Rb2ScInI2Br4 in P-1
functional: HSE06
remark: doubtful: it includes the strain energy of another functional's geometry
alloy formation enthalpy from the R-3 parent compounds Rb2ScInI6 and Rb2ScInBr6: -5.749 meV atom⁻¹